First-principles data

Crystal & Space group & Case & Theory & Remark & Result \\
\hline
Os$_{2}$Al$_{3}$ & I4/mmm, no. 139 & isolated [100] nanowire with a diameter of 0.63 nm, made, 7 atoms per repeat, as Al4Os3 & PBEsol on rescaled r2SCAN geometries & this method missed its lab check on elements' work functions & WF 4.11 eV \\
CH$_{2}$CHCHCH$_{2}$ adsorbed on Ir(100) & - & 1.19 nm² cell & rev-vdW-DF2 & a forced packing, past saturation & surface work function at 4.2 adsorbates/nm² 3.97 eV; q$_{Bader}$ per adsorbate (average, 4.2 nm⁻²) -0.31 e \\
Al$_{3}$Ti & I4/mmm, no. 139 & free-standing (112) slab, 0.91 nm thick,, D022 structure, 4 atomic layers & PBEsol on rescaled r2SCAN geometries & this method missed its lab check on elements' work functions & WF 4.24 eV \\
initially bare Nb(110), after adsorbing 4.3 Br per nm² & - & 0.92 nm² cell & RPBE//r2SCAN+rVV10 & r2SCAN+rVV10 missed its lab check on level shifts & work function (WF) 3.96 eV; modification-induced work function change, ΔΦ -0.42 eV \\
OsSi & Pm-3m & free-standing 0.94 nm diameter [100] nanowire, 16 atoms per repeat, as Os8Si8 & RPBE on rescaled r2SCAN geometries & this method missed its lab check on elements' work functions & WF 4.55 eV \\